When Ba3Lu2WO9 (space group P-3m1) is calculated with r²SCAN, the formation energy from the elements is -3.29 eV/atom. We ran r²SCAN on NdAgPb intermetallic (space group #186) and found that its formation energy from the elements is -0.58 eV/atom. When Pd5Pt3 (space group R-3m) is calculated with r²SCAN, the formation energy from the elements is -0.04 eV/atom. When KPb2LaCl8 (potassium lead lanthanum chloride) (space group #47) is calculated with r²SCAN+rVV10, the formation energy from the elements is -2.04 eV/atom. We ran r²SCAN on Ti2VIr (space group Fm-3m) and found that its formation energy from the elements is -0.67 eV/atom. When C1 Er1 F2 Ho1 (space group #156) is calculated with r²SCAN, the formation energy from the elements is -2.76 eV/atom. When TlHgI (thallium mercury iodide) (space group #129) is calculated with r²SCAN+rVV10, the formation energy from the elements is -0.45 eV/atom. We ran r²SCAN on Sc2RuZn3 intermetallic (space group #166) and found that its formation energy from the elements is -0.46 eV/atom. When MgCrPd6 (space group P4/mmm) is calculated with r²SCAN, the formation energy from the elements is -0.32 eV/atom. We ran r²SCAN+rVV10 on C3H5N9 (space group P-1) and found that its formation energy from the elements is 0.10 eV/atom. We ran r²SCAN+rVV10 on Br6 Pd1 Se2 (space group #2) and found that its formation energy from the elements is -0.24 eV/atom. We ran r²SCAN+U on LiMn(PO4)2 (space group P-1) and found that its formation energy from the elements is -2.15 eV/atom. We ran r²SCAN on Cu4Au5Ga2 intermetallic (space group #12) and found that its formation energy from the elements is -0.07 eV/atom. We ran r²SCAN on Sc2RhAu intermetallic (space group #123) and found that its formation energy from the elements is -0.94 eV/atom. We ran r²SCAN on Ca2Mg3Cd intermetallic (space group #194) and found that its formation energy from the elements is -0.22 eV/atom. When ZrZn11 intermetallic (space group #141) is calculated with r²SCAN, the formation energy from the elements is -0.12 eV/atom. We ran r²SCAN+rVV10 on C15H19ClO3 (space group #2) and found that its formation energy from the elements is -0.25 eV/atom. We ran r²SCAN on Zr2CoP (zirconium cobalt phosphide) (space group #38) and found that its formation energy from the elements is -0.95 eV/atom. We ran r²SCAN+rVV10 on KAg2YCl6 (potassium silver yttrium chloride) (space group #146) and found that its formation energy from the elements is -1.79 eV/atom. We ran r²SCAN on YMgCu intermetallic (space group #12) and found that its formation energy from the elements is -0.19 eV/atom. We ran r²SCAN on Zr2CoAs (space group Amm2) and found that its formation energy from the elements is -0.81 eV/atom. When ZnIn2TiO6 (space group R3) is calculated with r²SCAN, the formation energy from the elements is -2.21 eV/atom. We ran r²SCAN on Ag2Ga5 intermetallic (space group #166) and found that its formation energy from the elements is 0.16 eV/atom. We ran r²SCAN+U on manganoblödite (Na2Mn(SO4)2·4H2O) and found that its formation energy from the elements is -1.55 eV/atom. We ran r²SCAN+rVV10 on K2Mg2InCl7 (potassium magnesium indium chloride) (space group #139) and found that its formation energy from the elements is -2.05 eV/atom. When Ca2Pd3Au intermetallic (space group #166) is calculated with r²SCAN, the formation energy from the elements is -0.75 eV/atom. When HfPt5Sb (hafnium platinum antimonide) (space group #123) is calculated with r²SCAN, the formation energy from the elements is -0.79 eV/atom. We ran r²SCAN on YMn10Fe2 intermetallic (space group #20) and found that its formation energy from the elements is 0.03 eV/atom. We ran r²SCAN+rVV10 on LiPu2Cl6 (lithium plutonium chloride) (space group #14) and found that its formation energy from the elements is -2.41 eV/atom. When SrCoPuO5 (strontium cobalt plutonium oxide) (space group #15) is calculated with r²SCAN+U, the formation energy from the elements is -2.49 eV/atom. We ran r²SCAN+rVV10 on C14H12N2S4 (space group #14) and found that its formation energy from the elements is 0.04 eV/atom. When H2 I3 Pu1 (space group #2) is calculated with r²SCAN+rVV10, the formation energy from the elements is -0.90 eV/atom.